Simulation summary

- gaseous As(NMe2)3, name: tris(dimethylamino)arsine: B2GP-PLYP-D3(BJ)//ωB97X-D3(BJ) (remark: not checked against measurements) IP_vert 7.47 eV, AIE 7.08 eV
- zinc-blende SiGe [F-43m], B on Ge's site next to interstitial H, an ordered alloy, in its lowest form at each charge: DFT (r2SCAN) (remark: the pair may not be bound; not checked against measurements) defect relaxation volume in charge state -2 at E_F = E_VBM -19.4 Å³, trace of the relaxation volume tensor for q = -2, E_F at the CBM -13.8 Å³, lower bound over defect orientations of the formation energy change per unit tensile biaxial strain in the (001) plane, charge -2, Fermi level at VBM 122 meV/%, maximum dE_f/dε over defect orientations for biaxial tensile strain in the (001) plane, q = -2, E_F at the VBM 138 meV/%, minimum ∂E_form/∂ε over orientations, uniaxial tension along [110] with lateral relaxation, charge state -2, Fermi level at E_v 58 meV/%, strain coefficient of the formation energy (tension positive) for uniaxial loading along [110] with free lateral relaxation, most positive over orientations, charge -2, Fermi level at E_V 68 meV/%